Calculated properties

| Crystal | Space group | Method | Result |
|---|---|---|---|
| Ca2Pd6Sb | Fm-3m | r²SCAN | density 7.90 g/cm³; energy above competing phases 42 meV/atom; cohesive energy 4.11 eV/atom; states at Fermi level 0.50 per eV per atom |
| orthorhombic Zr₁₆BePb₁₅O₄₈ | Imm2, #44 | r²SCAN | density 7.69 g/cm³; energy above competing phases 76 meV/atom; cohesive energy 6.13 eV/atom |
| CeCu2Ge2 | I4/mmm | r²SCAN | density 7.80 g/cm³; energy above competing phases -73 meV/atom; cohesive energy 4.47 eV/atom; states at Fermi level 0.31 per eV per atom |
| tetragonal Sn₂Ca₄O | I4₁/amd, #141 | r2SCAN+rVV10 | density 4.10 g/cm³; energy above competing phases 138 meV/atom; cohesive energy 4.07 eV/atom; states at Fermi level 0.45 per eV per atom |
| tetragonal Fe₆La₂SrSi₆ | I4/mmm, #139 | r²SCAN | density 5.56 g/cm³; energy above competing phases 57 meV/atom; cohesive energy 4.78 eV/atom; states at Fermi level 0.48 per eV per atom |
| tetragonal CuNa₂KO₂ | I4mm, #107 | r2SCAN+rVV10 | density 3.03 g/cm³; energy above competing phases 6 meV/atom; cohesive energy 3.42 eV/atom |
| trigonal Hf₆N | P3̄1m, #162 | PBEsol | density 13.48 g/cm³; energy above competing phases 19 meV/atom; states at Fermi level 0.91 per eV per atom |
| orthorhombic Pt₁₂ScB₆ | Cmc2₁, #36 | r²SCAN | density 15.76 g/cm³; energy above competing phases 84 meV/atom; cohesive energy 6.12 eV/atom; states at Fermi level 0.29 per eV per atom |
| orthorhombic CuSr₂Si₃ | Fmmm, #69 | r²SCAN | density 3.96 g/cm³; energy above competing phases -78 meV/atom; cohesive energy 4.13 eV/atom; states at Fermi level 0.13 per eV per atom |
| hexagonal CoHo₂C | P6₃/mmc, #194 | r²SCAN | density 8.90 g/cm³; energy above competing phases 292 meV/atom; states at Fermi level 0.30 per eV per atom |
| orthorhombic Zn₆Rh₅Mn | Immm, #71 | r²SCAN | density 9.86 g/cm³; energy above competing phases -8 meV/atom; cohesive energy 3.71 eV/atom; states at Fermi level 0.28 per eV per atom |
| orthorhombic Y₃GdTe₄I₄ | Cmm2, #35 | r²SCAN | density 4.93 g/cm³; energy above competing phases 1 meV/atom; cohesive energy 4.21 eV/atom |
| rhombohedral Nb₂TaC₂ | R3̄m, #166 | r²SCAN | density 10.07 g/cm³; energy above competing phases 30 meV/atom; cohesive energy 7.86 eV/atom; states at Fermi level 0.32 per eV per atom |
| rhombohedral LiSb₂Te₄ | R3̄m, #166 | r2SCAN+D4 | density 6.01 g/cm³; energy above competing phases 30 meV/atom; states at Fermi level 0.38 per eV per atom |
| hexagonal Sc₂Si₃O₉ | P6₃/mcm, #193 | r²SCAN | density 3.15 g/cm³; energy above competing phases 127 meV/atom; cohesive energy 6.63 eV/atom |
| PaPt8 | I4/mmm | r²SCAN | density 20.08 g/cm³; energy above competing phases -16 meV/atom; cohesive energy 6.31 eV/atom; states at Fermi level 0.77 per eV per atom |